WMo6Re2C9 [P-62m, #189], partner: W(110), face: (0 0 1) by a learned potential, on a structure that it relaxed and DFT didn't => work of adhesion to W(110) by a learned potential, on a structure that it relaxed and DFT didn't 8.55 J/m², wetting ratio with W(110) by a learned potential, on a structure that it relaxed and DFT didn't 1.08